First-principles data

Q: What does LDA give for intermetallic NiCu2 (space group No. 139)?
A: The formation energy is 0.0 eV/atom.

Q: What does GGA-PBE give for intermetallic MnFeCo2 (space group No. 119) (remark: not the ground state)?
A: The formation energy is 0.1 eV/atom.

Task: estimate the r²SCAN result for Ti3VSi3Ge (space group No. 6) (remark: doubtful: it includes the strain energy of another functional's geometry).
Answer: formation energy -0.6 eV/atom

Q: What does GGA-PBE give for Ge2HfTiO6 (space group P4/mmm)?
A: The formation energy is -2.1 eV/atom.

Task: estimate the GGA-PBE result for CsLiPb2Cl6 (space group P4/mmm).
Answer: formation energy -1.5 eV/atom

Q: What does SevenNet-l3i5 (machine-learned potential) give for Hg2Zn2SSe3 (space group No. 6)?
A: The formation energy is -0.4 eV/atom.

Task: estimate the GGA-PBEsol result for the indium gallium arsenide InGa5As6 (space group No. 8).
Answer: formation energy -0.3 eV/atom

Task: estimate the r²SCAN result for the indium gallium aluminum phosphide InGa2Al3P6 (space group No. 6).
Answer: formation energy -0.6 eV/atom

Q: What does GGA-PBE give for the tantalum niobium sulfide TaNbS5 (space group No. 74)?
A: The formation energy is -0.6 eV/atom.

Q: What does GGA-PBEsol give for the potassium tantalum niobium oxide K2TaNbO6 (space group No. 38)?
A: The formation energy is -2.7 eV/atom.

Task: estimate the PBE+D3(BJ) result for Ag4GeCS6 (space group No. 8) (remark: doubtful: it includes the strain energy of another functional's geometry).
Answer: formation energy 0.0 eV/atom

Q: What does PET-MAD-S 1.6 (machine-learned potential) give for the lead cadmium sulfide PbCd4S5 (space group No. 139)?
A: The formation energy is -0.7 eV/atom.

Q: What does PBE+D3 give for In2Al2Sb3As (space group No. 160) (remark: doubtful: it includes the strain energy of another functional's geometry)?
A: The formation energy is -0.2 eV/atom.

Task: estimate the rev-vdW-DF2 result for WNbSe2Te2 (space group No. 156).
Answer: formation energy -0.4 eV/atom

Task: estimate the PBE+D3(BJ) result for AlB3As4 (space group No. 12).
Answer: formation energy 0.1 eV/atom

Q: What does r²SCAN give for the magnesium zinc selenide Mg3ZnSe4 (space group No. 8) (remark: doubtful: it includes the strain energy of another functional's geometry)?
A: The formation energy is -1.3 eV/atom.